Computed values

crystal & symmetry & method & lowest optical phonon at the zone centre (negative if imaginary) [cm⁻¹] \\
\hline
Au2SiSe3 & Cc & PET-OMat-S+D3(BJ) (machine-learned potential) & 30.74 \\
Ag$_{2}$SnSe$_{3}$ & No. 36 & MACE-MPA-0 (machine-learned potential) & 24.96 \\
In2NbSbO8 & P2 & CHGNet 0.3.0 (machine-learned potential) & 97.56 \\
FeNiCo16 & C2/m & EAM (force field) & 123.2 \\